Simulation summary

- rutile TiO2 with 1 Ti replaced by B and 1 O by F in a supercell of 16 formula units, lowest-energy configuration found, relaxed to zero stress, space group P1, parent rutile axes with a ≤ b: r²SCAN+rVV10 (remark: not checked against measurements; the rutile cell can't hold a distortion that may lower it) lattice constant a 4.578 Å, lattice constant b 4.618 Å, lattice constant c 2.935 Å, volume per formula unit 31.03 Å³, largest deviation of a cell angle from 90° 0.3 degrees
- hydrogen interstitial defect in a-In-Zn-O, In/Zn = 1/3, charge +1, hydroxyl O bonded to Zn at 2.06, 2.07 and 2.12 Å, next O at 2.0 Å from H: r²SCAN (remark: a learned potential made the glass; this method's wavenumbers just missed their lab check) harmonic O-H stretch wavenumber 3632 cm-1, O-H bond length 0.972 Å, Bader charge of H 0.58 e
- (-111) surface of monoclinic HfO2, hydroxylated with 2.3 terminal and 2.3 bridging OH per nm², reaction O-H* + SnI4 → O-SnI3* + HI (first ligand exchange), simulation cell of area 1.31 nm²: HSE06-D3(BJ)//r²SCAN+rVV10 (remark: r2SCAN+rVV10 missed its lab check on barriers) activation barrier (from an intermediate) 1.08 eV, transition-state energy (relative to the separated reactants) -1.31 eV, reverse barrier (from an intermediate) 0.96 eV, overall barrier (largest rise from any state to a later one, desorption included) 1.83 eV
- amorphous SiOCN with 11% H (modelled as Si40O40N18C10H14), reaction Si-C + H2S → Si-SH + H-C of one molecule with one Si-C bond, at one 1.98 Å bond picked for a low transition state and for a low product, with the attacked Si bonded to 2 O, 1 N and 1 C, and the leaving C to 2 H and 2 Si at angles of 97°, 109° and 140° to the bond: r²SCAN on r²SCAN+rVV10 geometries (remark: barely checked against measurements; the glass is a bond-switching model; probably about 0.2 eV too low, to judge by coupled cluster on molecules; includes a lasting rearrangement of the glass) transition-state energy (relative to the free gas and the empty glass) 1.52 eV
- amorphous InZnO_x (In/Zn = 2/1), O atom (bonded to 2 In and 2 Zn; 3.87 Å from the defect) at interstitial H (charge +1; as a hydroxyl; nearest metals Zn at 2.3 Å, In at 2.6 Å, In at 2.7 Å, In at 2.8 Å and In at 3.0 Å): HSE06 on r²SCAN geometries (remark: such values missed their lab check; a learned potential made the glass) quadrupole coupling C_Q of ¹⁷O 1.43 MHz
- the aqueous cleavage of the In-P bond of In(OH)2(H2O)-PH2 (a cluster model of InP) by HF, 2 further explicit waters, etchant at 1 mol/L, a path on which the metal first binds the new group: B3LYP-D4/C-PCM (remark: this method missed its lab check; the metal has fewer neighbors than in many solids, so may react far more easily than its film; the metal may hold too few waters; ωB97M-V's barriers on metals are below measured ones) Gibbs energy rise at 25 °C (between the two points that set ωB97M-V's barrier) 96.2 kJ/mol
- a parallel bilayer of WS2 on MoS2 sliding from AbA BcB to AbA CaC stacking, sites lettered from the bottom, anions in capitals, strained to a common lattice: optB86b-vdW (remark: not checked against measurements) peak interlayer shear stress (out of AbA CaC stacking) 490 MPa
- amorphous InGaO_x (In/Ga = 1/1), O atom (bonded to 2 In and 1 Ga; 3.04 Å from the defect) at an O vacancy (charge 0; the missing O was bonded to 3 In and 1 Ga; nearest metals In at 1.6 Å, In at 2.0 Å, Ga at 2.4 Å, In at 2.4 Å and In at 3.7 Å): LAK on r²SCAN geometries (remark: such values missed their lab check; a learned potential made the glass) quadrupole coupling C_Q of ¹⁷O 4.85 MHz
- GaAs(110) slab, initially bare, with H surface coverage of 3.0 atoms per square nanometre, removal of one surface atom as GaH(g), cell area 1.35 nm²: rev-vdW-DF2//r²SCAN+rVV10 (remark: not checked against measurements; an upper bound) removal energy (at the easiest site found, with any ligands taken from the surface) 3.27 eV
- free-standing ZrO2 slab (parent phase: polar orthorhombic Pca21, orientation: (111), cation layers: 6), polar axis c, with 1 × (OH⁻ added on the positive face and H⁺ added on the negative face), doped with 1 Ti for Zr per 46 Å² cell, dopants in the middle layers: LDA on r²SCAN+rVV10 geometries (remark: not checked against measurements; sensitive to the arrangement of H; its sign can depend on which middle layer the dopants took) change on doping in the vacuum-level step (polarization's positive face minus polarization's negative face) 0.00 eV
- GaN (P63mc) with Zr on 6.25% of the Ga sites (2.7×10²¹ cm⁻³), periodic array of neutral dopants, at the undoped r2SCAN lattice, no spin-orbit coupling: r²SCAN (remark: not checked against measurements; dopant states pin the Fermi level, so the carrier count is an estimate) mean energy of the lowest majority-spin Zr d level in the conduction band (above the valence band edge) 4.01 eV, bottom of the lowest majority-spin Zr d level in the conduction band (above the valence band edge) 3.88 eV, top of the lowest majority-spin Zr d level in the conduction band (above the valence band edge) 4.12 eV, filling of the lowest majority-spin Zr d level in the conduction band 23 %, share on Zr of the lowest majority-spin Zr d level in the conduction band 66 %
- β-silicon carbide, Co at the Si position (Co_{Si}), spin-polarized, total moment 0 μB at charge state +1 and 1 μB at charge state 0: HSE06 + one-dimensional multiphonon theory (remark: a lower electronic state was found; from an extrapolated curve; other routes probably dominate; such values missed their lab check badly, and real capture can be far faster) direct multiphonon capture cross-section at 300 K (electron capture at charge +1) 3.4e-17 cm², direct multiphonon capture cross-section at 150 K (electron capture at charge +1) 4.5e-17 cm², direct multiphonon capture cross-section at 450 K (electron capture at charge +1) 4.3e-17 cm², direct multiphonon capture coefficient at 300 K (electron capture at charge +1) 7.1e-10 cm³/s, activation energy of the capture cross-section near 300 K (electron capture at charge +1) 0.00 eV
- amorphous InGaO_x (In/Ga = 3/1), In atom (neighbours O at 2.12, 2.15, 2.21, 2.34, 2.48 and 2.61 Å; H at 1.87 Å; nearest metal In at 3.28 Å; 1.87 Å from the defect) at an O vacancy holding two H (charge 0; as two H on metals; the missing O was bonded to 3 In and 1 Ga; nearest metals In at 2.1 Å, Ga at 2.2 Å, In at 2.3 Å, In at 2.4 Å and In at 3.3 Å): r²SCAN (remark: such values missed their lab check, which had only other elements; a learned potential made the glass) quadrupole coupling C_Q of ¹¹⁵In -225 MHz, field-gradient asymmetry η 0.39
- a single Ta adatom on Cu(110) under 3% of biaxial compression: r²SCAN+rVV10 (remark: the adatom is metastable, as it's lower once it enters or rearranges the surface; the adatom is partly embedded, or the surface buckles under it) energy change on exchange with a surface atom -0.325 eV
- gas-phase protolysis Al(CH3CH(CH3)O)(CH3)2 + HBr → Al(CH3CH(CH3)O)(CH3)Br + CH4: transition-state theory with Eckart tunneling on PBE0-D3(BJ)//ωB97X-D3(BJ) (remark: the same calculation in ωB97M-V missed its lab check on rates) log10 of the rate constant in cm³ molecule⁻¹ s⁻¹ (100 °C, high-pressure limit) -13.4, log10 of the rate constant in cm³ molecule⁻¹ s⁻¹ (200 °C, high-pressure limit) -13.4, log10 of the rate constant in cm³ molecule⁻¹ s⁻¹ (300 °C, high-pressure limit) -13.5, log10 of the rate constant in cm³ molecule⁻¹ s⁻¹ (400 °C, high-pressure limit) -13.4
- Ru substituted for Mo at the (211) twin boundary of C11b-type MoSi2, areal solute density 1/0.85 nm⁻²: GGA-PBEsol (remark: not checked against measurements) Rice-Wang change in the work of separation per solute atom (negative if embrittling) (solute at its most stable site on either fracture surface) -1.04 eV